| Formula | Space group | Functional | Computed minimum direct band gap [eV] |
|---|---|---|---|
| monoclinic La2MgBe2Si2O10 | P21/c | r²SCAN | 5.58 |
| orthorhombic CrSeCl | Pmmn | r²SCAN | 0.70 |